Calculated properties

compound  space group  case  functional  remark  result
NiCu2ZnSb2  No. 24  (012) surface plane  RPBE  on (012), next to Cu and Ni  dissociative adsorption barrier of gas-phase H2 (RPBE) 0.43 eV; RPBE energy of the H2 dissociation transition state relative to the gas-phase molecule and clean surface 0.43 eV
W7Zn  No. 67  (001) surface plane  RPBE  on (001), next to Zn  dissociative adsorption barrier of gas-phase H2 (RPBE) 1.52 eV; RPBE energy of the H2 dissociation transition state relative to the gas-phase molecule and clean surface 1.52 eV; E_ads(dissociated H2, adjacent fragments, RPBE) 0.58 eV
Rh2Te3  No. 167  (01-12) surface plane  RPBE  on (01−12), next to Rh and Te  dissociative adsorption barrier of gas-phase H2 (RPBE) 1.30 eV; RPBE energy of the H2 dissociation transition state relative to the gas-phase molecule and clean surface 1.30 eV; E_ads(dissociated H2, adjacent fragments, RPBE) 0.77 eV
tribarium silicate (Ba3SiO5)  No. 140  (100) surface plane  RPBE  on (100), next to Ba and O  dissociative adsorption barrier of gas-phase H2 (RPBE) 0.23 eV; RPBE energy of the H2 dissociation transition state relative to the gas-phase molecule and clean surface 0.23 eV; E_ads(dissociated H2, adjacent fragments, RPBE) -0.06 eV
Ni3SbAs  No. 62  (001) surface plane  RPBE  on (001), next to Ni  dissociative adsorption barrier of gas-phase H2 (RPBE) 0.44 eV; RPBE energy of the H2 dissociation transition state relative to the gas-phase molecule and clean surface 0.44 eV; E_ads(dissociated H2, adjacent fragments, RPBE) 0.23 eV
PdPtSi2  No. 11  (011) surface plane  RPBE  on (011), nearest to Si  dissociative adsorption barrier of gas-phase H2 (RPBE) 0.52 eV; RPBE energy of the H2 dissociation transition state relative to the gas-phase molecule and clean surface 0.52 eV
rock-salt hafnium(III) nitride  No. 225  (100) surface plane  RPBE  on (100), next to Hf  dissociative adsorption barrier of gas-phase H2 (RPBE) 0.48 eV; RPBE energy of the H2 dissociation transition state relative to the gas-phase molecule and clean surface 0.48 eV
NiCu5Ge2  No. 123  (112) surface plane  RPBE  on (112), next to Ni  dissociative adsorption barrier of gas-phase H2 (RPBE) 0.25 eV; RPBE energy of the H2 dissociation transition state relative to the gas-phase molecule and clean surface 0.25 eV
LiTi2O4 spinel  -  (100) surface plane  RPBE  on (100), next to O and Ti  dissociative adsorption barrier of gas-phase H2 (RPBE) 1.02 eV; RPBE energy of the H2 dissociation transition state relative to the gas-phase molecule and clean surface 1.02 eV; E_ads(dissociated H2, adjacent fragments, RPBE) 0.54 eV
MnPt2Zn2Al2  No. 166  (01-15) surface plane  RPBE  on (01−15), next to Mn  dissociative adsorption barrier of gas-phase H2 (RPBE) 0.32 eV; RPBE energy of the H2 dissociation transition state relative to the gas-phase molecule and clean surface 0.32 eV
marcasite-type RuSb2  Pnnm  (101) surface  RPBE  on (101), nearest to Ru  dissociative adsorption barrier of gas-phase H2 (RPBE) 0.13 eV
Cu11ZnGa4  Cmm2  (001) surface  RPBE  on the CuGa side of (001), next to Cu  dissociative adsorption barrier of gas-phase H2 (RPBE) 0.93 eV; RPBE energy of the H2 dissociation transition state relative to the gas-phase molecule and clean surface 0.93 eV; E_ads(dissociated H2, adjacent fragments, RPBE) 0.53 eV
hexagonal La2O3  P-3m1  (01-11) surface  RPBE  on (01−11), next to La and O  dissociative adsorption barrier of gas-phase H2 (RPBE) 0.27 eV; RPBE energy of the H2 dissociation transition state relative to the gas-phase molecule and clean surface 0.27 eV; E_ads(dissociated H2, adjacent fragments, RPBE) 0.07 eV
Ta8W7Au6  No. 69  (001) surface plane  RPBE  on (001), nearest to Au  dissociative adsorption barrier of gas-phase H2 (RPBE) 0.83 eV
dicalcium stannate (Ca2SnO4)  No. 55  (111) surface plane  RPBE  on (111), nearest to Ca and O  dissociative adsorption barrier of gas-phase H2 (RPBE) 0.21 eV; RPBE energy of the H2 dissociation transition state relative to the gas-phase molecule and clean surface 0.21 eV
WPtAg  No. 129  (001) surface plane  RPBE  on (001), next to Ag  dissociative adsorption barrier of gas-phase H2 (RPBE) 1.56 eV; RPBE energy of the H2 dissociation transition state relative to the gas-phase molecule and clean surface 1.56 eV; E_ads(dissociated H2, adjacent fragments, RPBE) 1.11 eV